Crystal	Case	Theory	Remark	Hirshfeld charge on the Ru in the product [e]
oxidative addition step from Ru(dmbd)(CO)2 and PH3 to RuH(dmbd)(PH2)(CO)2 (gas phase)	dmbd: 2,3-dimethylbutadiene	ωB97X-D3(BJ)	a species has a lower, rearranged form	0.27
gas-phase oxidative addition Ru(cymene) + H2S → RuH(cymene)(SH)	cymene: p-cymene	ωB97X-D3(BJ)	-	0.26